Calculated properties

r2SCAN+rVV10 predicts that tetrakis(tert-butoxo)hafnium adsorbed on a full inhibitor layer of trimethoxy(propyl)silane (bound by Si(nPr)(OMe)3 → SiC5H13O2* + CH2O* + ½ H2; 2.0 per nm²) on pristine W(110) (1.48 nm² cell) (remark: not checked against measurements) has a molecular adsorption energy (negative if bound) of -1.07 eV.
optB88-vdW//r2SCAN+rVV10 predicts that (2,4-dimethylpentadienyl)(ethylcyclopentadienyl)ruthenium adsorbed on a full inhibitor layer of acetylacetone (enol) (bound by Hacac + NH2* → C5H7O2* + NH3; 3.4 per nm²), less one molecule per cell, on a-Si₃N₄ surface bearing 4.3 NH₂ groups and 4.3 NH groups per nm² (1.16 nm² cell) (remark: not checked against measurements; crowded by its periodic images; one patch of a glass that a learned potential made; the slab has a lower form) has a molecular adsorption energy (negative if bound) of -1.17 eV.
HSE06-D3(BJ)//r2SCAN+rVV10 predicts that tricarbonyl(2,3-dimethylbutadiene)ruthenium adsorbed on a full inhibitor layer of bis(dimethylamino)dimethylsilane (bound by SiMe2(NMe2)2 + H* → SiC4H12N* + C2H7N; 2.1 per nm²), less one molecule per cell, on OH-terminated amorphous SiO₂ (4.1 OH nm⁻²) (1.45 nm² cell) (remark: not checked against measurements; one patch of a glass that a learned potential made; the reference layer relaxed to a lower form; the slab has a lower form) has a molecular adsorption energy (negative if bound) of -0.71 eV.
optB88-vdW//r2SCAN+rVV10 gives bis(ethylcyclopentadienyl)ruthenium adsorbed on a full inhibitor layer of aniline (bound by aniline → C6H6N* + ½ H2; 1.9 per nm²), less one molecule per cell, on pristine Ru(0001) (1.57 nm² cell) (remark: not checked against measurements) a molecular adsorption energy (negative if bound) of -1.64 eV.
r2SCAN+rVV10 predicts that tetrakis(tert-butoxo)hafnium adsorbed on a full inhibitor layer of ethanol (bound by EtOH → C2H5O* + ½ H2; 4.7 per nm²) on pristine Cu(111) (1.48 nm² cell) (remark: not checked against measurements; the inhibitors move aside, over an unknown barrier) has a molecular adsorption energy (negative if bound) of -0.93 eV.
RPBE//r2SCAN+rVV10 predicts that trichloro(cyclopentadienyl)hafnium adsorbed on bare TiN(100) surface (1.16 nm² cell) (remark: not checked against measurements) has a molecular adsorption energy (negative if bound) of -0.16 eV.
optB88-vdW//r2SCAN+rVV10 predicts that MoCl5 adsorbed on bare noncrystalline HfO₂ (1.19 nm² cell) (remark: not checked against measurements; one patch of a glass that a learned potential made) has a molecular adsorption energy (negative if bound) of -3.04 eV.